CuSrOS (Pm), Se at the S position ($\mathrm{Se_{S}}$) (next to 1 Cu), 1/8 substitution | DFT-LDA (remark: doubtful) | density of states within about 0.4 eV of the Fermi level 0.328 states/eV per atom
Pt3S2Se4 (P3m1), neutral Pt vacancy (site 2 of 3), 36-atom cell | optB88-vdW | density of states within about 0.4 eV of the Fermi level 0.324 states/eV per atom